We ran DD-r²SCAN on a Ta interstitial defect in monoclinic HfO2 (P2_1/c) (spin magnetic moments of 0 and 1 μB in charge states +5 and +4, respectively) (remark: the same atoms are lower as another defect; an unsure charge correction; such values missed their lab check) and found that its vertical transition energy for radiative electron capture, initial charge state +5 is 3.00 eV and its vertical optical ionization energy, electron to the conduction band, initial charge state +4 is 4.96 eV.